First-principles data

formula, symmetry, case, functional, remark, result
MoSeTe, Pnma, "sheet, 3 layers", LDA, doubtful, N(E) within ~0.2 eV of EF 0.230 states/eV per atom
full-Heusler NbFe2Al (110), Fm-3m, 8.4 Å thick film, MACE-MPA-0+D3(BJ) (machine-learned potential), -, surface energy 2.68 J/m2